Compound & Case & Theory & Remark & ⁹¹Zr principal hyperfine coupling constant of smallest magnitude [MHz] & A(⁹¹Zr) principal value (middle in magnitude) [MHz] & A(⁹¹Zr) principal value (largest in magnitude) [MHz] \\
\hline
baddeleyite (ZrO$_{2}$) & N-Nb pair (N$_{\mathrm{O}}$–Nb$_{\mathrm{Zr}}$), charge +1, spin 1/2, on the O site with 3 Zr at a mean 2.09 Å, about C1 symmetry, nucleus: Zr with 6 O at 2.03 to 2.27 Å and 1 N at 2.25 Å, 2.25 Å from the atom with the most spin & hybrid DFT (HSE06) & hardly checked against measurements for such a metal; this charge is never the stable one; the isotropic part is numerically unsure by about 3 MHz; the isotropic part lacks core polarization & 7.40 & 8.10 & 9.23 \\